DFT results

- VBr2 (P-3m1), on the lattice of VI2: LDA (VWN) electron effective mass 1.21 m_e
- BaSrPbZrO6 (No. 216): GGA-PBE electron effective mass 0.36 m_e
- Sr2ScNbO6 (I4/m), +3% uniaxial strain along [100]: rVV10 (remark: doubtful: the result may have an error that comes from the set-up or the analysis) electron effective mass 0.77 m_e
- sodium lithium selenide (NaLiSe) (No. 216), -0.75% (001) biaxial strain: GGA-PBE electron effective mass 0.26 m_e
- lutetium scandium aluminum oxide (Lu2ScAlO6) (No. 87): revPBE electron effective mass 0.92 m_e
- aluminum selenide (Al2Se3) (No. 164), +2.4% uniaxial deformation along [1-100], cell otherwise fixed: PBE+D3(BJ) (remark: doubtful: the gap is so narrow that the bands may be inverted) electron effective mass 0.27 m_e
- Ge2CO6 (C2), +3% shear strain between [010] and [100]: r²SCAN electron effective mass 0.52 m_e
- zinc-blende AgBr, +0.5% (001) biaxial strain: r²SCAN electron effective mass 0.24 m_e [experiment: unstrained AgBr (Fm-3m): electron mass = 0.2875 m_e (polaron mass, extrapolated to 0 K, cyclotron resonance)]
- ordered Cd0.5Zn0.5S (No. 156), +3% (10-10) biaxial strain: vdW-DF-C09 electron effective mass 0.13 m_e
- yttrium gallium indium nitride (YGa2InN4) (No. 10): GGA-PBE electron effective mass 0.15 m_e
- tetragonal BaO2 (No. 139), +2% axial strain in the [100] direction: GLLB-SC electron effective mass 0.56 m_e
- indium gallium aluminum arsenide (In2GaAlAs4) (No. 25), -1.6% (100) biaxial strain: GGA-PBEsol (remark: doubtful: the gap is so narrow that the bands may be inverted) electron effective mass 0.03 m_e
- BaSrHfPbO6 (Pmm2): GGA-PBE electron effective mass 0.28 m_e
- Na7LiB4O10 (No. 1): GGA-PBE electron effective mass 0.54 m_e
- rubidium sodium sulfide (RbNaS) (No. 129): RPBE electron effective mass 0.29 m_e
- CuGaSSe (No. 9), +1.2% (100) biaxial strain: AM05+U electron effective mass 0.13 m_e
- In3Ga2P4As (No. 160), -1.5% axial strain in the [0001] direction: GGA-PBE electron effective mass 0.05 m_e
- anatase TiO2, -3% (110) biaxial strain: LDA (VWN) electron effective mass 0.52 m_e [experiment: unstrained TiO2 (anatase, I41/amd): electron mass = 1 m_e (approximate)]
- ordered Sc0.6Ga0.4N (No. 12), (001) in-plane biaxial strain of -2.25%, no out-of-plane cell relaxation: GGA-PBEsol (remark: doubtful) electron effective mass 0.40 m_e
- ordered Zn0.5Hg0.5Br2, 2D sheet, +2.4% in-plane biaxial strain: GGA-PBEsol (remark: doubtful) electron effective mass 0.46 m_e
- lead zirconium titanium oxide (Pb2ZrTiO6) (No. 25), -0.8% (001) biaxial strain: GGA-PBEsol (remark: doubtful) electron effective mass 1.01 m_e
- CsFeS2 (Immm), +1.5% uniaxial strain along [010], other dimensions held: r²SCAN (remark: doubtful) electron effective mass 4.68 m_e
- rubidium nickel telluride (Rb2NiTe2) (No. 71): RPBE electron effective mass 0.57 m_e
- wurtzite MgO, pressurized to 3 GPa: GGA-PBEsol electron effective mass 0.35 m_e